Simulation summary

When a surface O atom (bonded to H and Si, and to Hf of the adsorbate; donating an H bond to O; level with the adsorbate-free surface's top heavy atom) beside the adsorbed product of the step Hf-O-H* + TiCl4 → Hf-O-TiCl3* + HCl (earlier: HfCl4 binds at O-H and loses Cl as HCl, then H2O replaces the grafted group's Cl with OH, releasing HCl (three times)) on α-cristobalite SiO2 (101) with silanol number αOH = 4.9 nm⁻² (single silanols) (coverage = 0.61/nm2) is calculated with r²SCAN ΔSCF on r²SCAN+rVV10 geometries (remark: its lab check passed, but had no case like this; the product may have lower forms), the O 1s binding energy (referenced to the vacuum level of the adsorbate-free surface, calibrated to one measured line) is 539.84 eV, the O 1s CLS relative to the substrate component is 1.87 eV, the O 1s XPS shift due to initial-state effects, measured from the substrate's own peak is 1.76 eV and the final-state contribution to the O 1s core-level shift relative to the substrate peak is 0.11 eV.

We ran r²SCAN ΔSCF on r²SCAN+rVV10 geometries on a surface O atom (bonded to H and Hf, and to Hf of the adsorbate; level with the adsorbate-free surface's top heavy atom; one of 2 alike) beside intact adsorbed HfBr4 on amorphous HfO2 with 6.7 OH per nm² (coverage 0.84 per nm²) (remark: its lab check passed, but had no case like this; one small patch, and a learned potential made the glass) and found that its O 1s binding energy (referenced to the vacuum level of the adsorbate-free surface, calibrated to one measured line) is 536.52 eV, its O 1s CLS relative to the substrate component is 2.18 eV, its O 1s XPS shift due to initial-state effects, measured from the substrate's own peak is 1.12 eV and its final-state contribution to the O 1s core-level shift relative to the substrate peak is 1.06 eV.

We ran r²SCAN ΔSCF on r²SCAN+rVV10 geometries on an O atom (bonded to C, and to Al of the surface) of intact adsorbed CoCp(CO)2 on amorphous Al2O3 with a surface OH density of 7.2 nm⁻² (coverage = 0.90/nm2) (remark: its lab check passed, but had no case like this; one small patch, and a learned potential made the glass; the surface is metastable, as it has a lower form) and found that its O 1s binding energy (referenced to the vacuum level of the adsorbate-free surface, calibrated to one measured line) is 539.21 eV, its O 1s CLS relative to the substrate component is 3.17 eV, its O 1s XPS shift due to initial-state effects, measured from the substrate's own peak is 3.34 eV and its final-state contribution to the O 1s core-level shift relative to the substrate peak is -0.17 eV.